Q: What does GGA-PBEsol give for Li₂MgMn₃O₈ (space group R3̄m) (+1.2% strain applied along the [0001] axis)?
A: The volume is 9.8 Å³ per atom.